With DFT-LDA, we obtain for the Nb-Mn compound Nb₅Mn in No. 65 a calculated band gap of 0.00 eV.

Calculations on CsTl₂NbTe₄ (cesium thallium niobium telluride) in No. 121 with r²SCAN yield a calculated band gap of 1.81 eV.

Calculations on the Hf-Nb-Al compound Hf₂NbAl in No. 63 (uniaxial strain ∥ [001]: -3%, transverse dimensions constant) with HSE yield a calculated band gap of 0.00 eV.

Calculations on PtBaTeO₆ in No. 149 with WC yield a calculated band gap of 2.09 eV.

With HISS, we obtain for the Nb-Ti-V compound Nb₂Ti₃V₄ in No. 164 a calculated band gap of 0.00 eV.

With GW (G0W0 from r²SCAN), we obtain for Cs2Rb2KCuSb2 in R-3m (+1% biaxial strain in the (10-10) plane) a calculated band gap of 1.55 eV.

Calculations on CdHg₂Zn₂Te₅ (cadmium mercury zinc telluride) in No. 160 with r²SCAN+D3(BJ) yield a calculated band gap of 0.39 eV.

With OFR2, we obtain for Fe5PtPdNi in Amm2 (+1% biaxial strain in the (001) plane) a calculated band gap of 0.00 eV.